Calculated properties

a Pca2_1 Hf0.5Zr0.5O2 (001) slab in vacuum (6 cation layers) (polar axis c, Hf and Zr in alternate planes, 1×2 cell, with 2 × (OH⁻ added on the positive face and H⁺ added on the negative face), doped with 1 Sr for Hf and 1 O vacancy per 53 Å² cell, dopants in the outermost cation layer at the polarization's negative face) was studied in r2SCAN on r2SCAN+rVV10 geometries (remark: the same calculation in r2SCAN+rVV10 missed its lab check; the doped film is only metastable with the dopants in the middle), where its segregation energy from the film's middle (negative if favorable) equals -1.479 eV per Sr. a t-ZrO2 (101) slab in vacuum (P42/nmc, 6 cation layers) (indexed using lattice constants 3.6 × 3.6 × 5.2 Å, uncoated, 1 V_O and 1 Zr-site Sr per lateral cell of 45 Å², dopants confined to the second cation plane from the top) was studied in LDA on r2SCAN+rVV10 geometries (remark: the same calculation in r2SCAN+rVV10 missed its lab check; the doped film is only metastable with the dopants in the middle), where its segregation energy from the film's middle (negative if favorable) equals -0.817 eV per Sr.